First-principles data

formula; space group; case; method; remark; result
Al3Ga2InP6; P3m1; -; optB88-vdW; -; V/N 21.8 Å^3/atom
Al2GaAs3; Imm2; at p = 4 GPa; r²SCAN; without LO-TO splitting; top zone-centre optical mode 385 1/cm
RhCaGeSi2; I4mm; same cell size and shape as SrRhGeSi2; LDA+SOC; -; electronic DOS in a window of about ±0.2 eV centered on the Fermi energy 0.369 states/eV per atom
Mg2Sr3BaAs4; Cm; -; PBEsol; -; V/N 29.0 Å^3/atom